Computed values

the CuAu-I Ga0.5Al0.5As(100) surface was studied in r2SCAN, where its surface energy equals 0.8 J/m^2.

Within r2SCAN, the Cs2PdC2(21-30) surface (P-3m1) is found to have a surface energy of 0.3 J/m^2.

Within r2SCAN, the Ba2Ta5O9(201) surface (P4/mmm) is found to have a surface energy of 1.5 J/m^2.

the Rh2FeAl(211) surface (Fm-3m) was studied in r2SCAN, where its surface energy equals 2.3 J/m^2.

Within r2SCAN, the (20-1) surface of Sc3RuSi3 (C2/m) is found to have a surface energy of 1.2 J/m^2.

Within r2SCAN+rVV10, the SrMgIn2(001) surface (Cmcm) is found to have a surface energy of 0.7 J/m^2.

Within r2SCAN+rVV10, the RbH2I3O9(10-1) surface (P1) is found to have a surface energy of 0.4 J/m^2.

the CdAl4As4S(010) surface (Cm) was studied in r2SCAN, where its surface energy equals 0.8 J/m^2.

Within r2SCAN, the ScTcSn4(102) surface (I4/mcm) is found to have a surface energy of 1.0 J/m^2.

the GdZrB4(0001) surface (P6/mmm) was studied in r2SCAN, where its surface energy equals 2.5 J/m^2.

the CuNi4S8(100) surface (F-43m) was studied in r2SCAN, where its surface energy equals 0.4 J/m^2.

Within r2SCAN, the MnNb3S6(0001) surface (P6322) is found to have a surface energy of 0.6 J/m^2.